Calculated properties

When an isolated 1.1 nm thick (100) slab of cobalt monosilicide (space group P213, no. 198) (20-atomic-layer slab, both surfaces Co/Si-terminated and cut 0.87 Å above the next Co/Si layer, ordered Cl adlayer on the top surface at 5.2 atoms/nm²) is calculated with r²SCAN (remark: magnetic here, unlike the bulk, perhaps spuriously), the Cl height above the topmost atom of the film is 1.90 angstrom, the shortest Cl–Si adsorbate–substrate distance is 2.20 angstrom and the shortest Cl–Co adsorbate–substrate distance is 2.40 angstrom.